{"formula": "Ca-Ag-Al compound CaAg4Al", "sg": "Cmmm, No. 65", "xc": "r2SCAN", "real dielectric function ε_1(633 nm)": -15, "imaginary part of the dielectric constant at a wavelength of 633 nm": 8.6}